{"compound": "a-SiO2 with 4.1 surface OH sites per nm²", "system": "etch step (*O)2SiF2 + NH3(g) → (*O)SiF2(NH2) + *OH (NH3 breaking the Si-O back bond; once the site has reacted with 1 HF), fourfold-coordinated Si, initially 1.57/1.58 Å from its F neighbors and 1.59/1.61 Å from its O neighbors, 1.59 Å bond dissociates, 1.45 nm² simulation cell", "method": "RPBE//r2SCAN+rVV10", "remark": "not checked against measurements; one patch of a glass that a learned potential made; one site of one small amorphous model; other bonds change too; the surface is metastable, as it has a lower form", "E(product) − E(separated reactants) [eV]": 0.31}
{"compound": "tetragonal (P42/nmc) HfO2 doped with 6.25 at.% Ti (cation basis)", "system": "ε_xx = ε_yy = 0% referred to the polar phase's (111) plane, this phase's own lowest-energy orientation, one SQS realization, Hf30Ti2O64", "method": "HSE06 on r2SCAN+rVV10 geometries", "remark": "not checked against measurements", "calculated electronic band gap (counting any defect levels) [eV]": 5.21}
{"compound": "amorphous InGaZnO4", "system": "O atom (bonded to 1 In, 2 Ga and 1 Zn at 1.87 to 2.26 Å), defect-free, quenched sample 5", "method": "r2SCAN with semicore states", "remark": "such values missed their lab check; a learned potential made the glass; the sign means little, as η is near 1", "¹⁷O quadrupole coupling C_Q (eQV_zz/h) [MHz]": 2.06}
{"compound": "a-In-Zn-O (cation ratio In:Zn = 1:3)", "system": "O atom (bonded to 3 In and 1 Zn at 2.04 to 2.14 Å), sample 1, generated by quenching, no defect introduced", "method": "LAK on r2SCAN geometries", "remark": "such values missed their lab check; a learned potential made the glass", "¹⁷O quadrupole coupling C_Q (eQV_zz/h) [MHz]": -1.66}
{"compound": "amorphous HfO2 film surface with an areal OH density of 6.7/nm²", "system": "inhibitor layer of benzenethiol (bound by PhSH + OH* → C6H5S* + H2O), 1.19 nm² supercell", "method": "rev-vdW-DF2//r2SCAN+rVV10", "remark": "r2SCAN+rVV10 missed its lab check on layers' densities and losses; one patch of a glass that a learned potential made", "incremental reaction energy per molecule from 0 to 0.8 molecules per nm² [eV]": -0.20, "incremental reaction energy per molecule from 0.8 to 1.7 molecules per nm² [eV]": -0.04, "incremental reaction energy per molecule from 1.7 to 2.5 molecules per nm² [eV]": -0.01, "incremental reaction energy per molecule from 2.5 to 3.3 molecules per nm² [eV]": 0.07}
{"compound": "Al5Mo", "space_group": "R-3c", "method": "r2SCAN + defect scattering theory", "remark": "not checked against measurements; this defect holds the excess only above a site fraction of about 9e-06 at 400 °C", "residual resistivity per at.% of excess Mo, dilute limit, Mo antisites on the 12c Al site [micro-ohm cm]": 51.4}
{"compound": "wurtzite AlN", "system": "Cl dopant on a N site (Cl_N), charge 0, atom: Cl with 4 Al at 2.12 to 2.36 Å and 3 N at 2.73 Å, part of the defect", "method": "r2SCAN ΔSCF", "remark": "such values missed their lab check, which had only other elements", "Cl 2p XPS chemical shift vs. Cl on the N site (q = +2) [eV]": -2.63, "Cl 2p initial-state CLS vs. Cl_N (q = +2) [eV]": -2.41, "final-state contribution to the Cl 2p core-level shift relative to Cl on the N site in charge state +2 [eV]": -0.22}
{"compound": "Ga(CH3)3 adsorbed on the clean GaAs(110) surface", "system": "coverage 0.74 per nm², reacted: split into GaC2H6 (on As) and CH3 (on Ga), 1 Ga-C bond opened", "method": "HSE06-D3//r2SCAN+rVV10", "remark": "the same calculation in r2SCAN+rVV10 missed its lab check; other products may be lower", "reactive chemisorption energy, gas-phase reference (negative = exothermic) [eV]": -1.63}
{"compound": "Al-doped HfO2/SiO2 on Si(001)", "system": "O atom (bonded to 1 Si at 1.61 Å and 1 Hf at 1.93 Å with an angle of 156°; 1.5 Å into the amorphous SiO2 from the SiO2/HfO2 interface nearest the channel's upper face) in a stack", "method": "HSE06", "remark": "one small model of the interface", "ground-state intrinsic atomic orbital charge q_IAO of O [e]": -0.82}
{"compound": "beta-Si3N4", "space_group": "P63/m", "system": "B on Si's site next to C on Si's site, charge +1, spin 1, about Cs symmetry, nucleus: N with 3 Si at 1.70 to 1.73 Å, 2.59 Å from the atom with the most spin", "method": "r2SCAN on HSE06 geometries", "e²Qq/h (¹⁴N) [MHz]": -1.87, "atomic spin population (Voronoi partitioning) [electrons]": 0.085}
{"compound": "HCl adsorbed on the Al-terminated θ-CuAl2(001) surface", "method": "rev-vdW-DF2", "remark": "this method missed its lab check; some starts fell apart, so it may be short-lived", "binding energy to the surface (negative if bound) [eV]": -0.23}
{"compound": "zircon-type HfSiO4", "system": "Ge dopant on a Hf site (Ge_Hf)", "method": "DD-RSH-CAM", "Ge–O nearest-neighbour bond length for charge +2 [angstrom]": 1.85, "off-center displacement of Ge (charge state +2) [angstrom]": 0.50, "Ge–O nearest-neighbour bond length for charge 0 [angstrom]": 1.91, "off-center displacement of Ge (charge state 0) [angstrom]": 0.35, "Ge–O nearest-neighbour bond length for charge -2 [angstrom]": 2.23, "off-center displacement of Ge (charge state -2) [angstrom]": 0.01}
{"compound": "gaseous InH2(iPr)", "method": "PBE0-D3(BJ)", "In-H bond length (central atom to ligand) [angstrom]": 1.736, "In-C bond length (central atom to ligand) [angstrom]": 2.181, "IAO atomic charge at the In centre [e]": 0.65, "q_Bader(In), central atom [e]": 1.12}
{"compound": "diamond-cubic Ge", "space_group": "Fd-3m", "system": "Pt on Ge's site, neutral, 1e20 defects/cm³", "method": "PBEsol (partly with r2SCAN force constants) + T-matrix and Boltzmann transport", "remark": "the same calculation in r2SCAN missed its lab check; rough, as its electronic state depends on the k-points; the host's gap nearly or wholly closes in this functional; rough, as an atom is too loosely held to be harmonic; the force constants are rough", "mean phonon-defect scattering rate at 0.5 THz (mass perturbation only) [ns⁻¹]": 0.044, "mean phonon-defect scattering rate at 1 THz (mass perturbation only) [ns⁻¹]": 1.2, "mean phonon-defect scattering rate at 1.5 THz (mass perturbation only) [ns⁻¹]": 32, "mean phonon-defect scattering rate at 2 THz (mass perturbation only) [ns⁻¹]": 42, "mean phonon-defect scattering rate at 3 THz (mass perturbation only) [ns⁻¹]": 21, "mean phonon-defect scattering rate at 4 THz (mass perturbation only) [ns⁻¹]": 15}
{"compound": "the gas-phase ion-pair formation e⁻ + Te(SH) → Te⁺ + SH⁻ + e⁻", "method": "r2SCAN-D4//ωB97X-D3(BJ)", "remark": "not checked against measurements", "thermochemical reaction threshold ΔE(0 K) [eV]": 9.18}
{"compound": "reaction Nb(O)H3(g) → NbH3(g) + O(g)", "method": "CCSD(T)//ωB97X-D3(BJ)", "remark": "not checked against measurements; some of this molecule's thresholds have a large triples correction; a structure keeps a stray imaginary mode", "bond dissociation energy D_0 [eV]": 8.18}